First-principles data

TiO [Fm-3m] by PBEsol (remark: doubtful) => density of states within about 0.2 eV of the Fermi level 0.603 states/eV per atom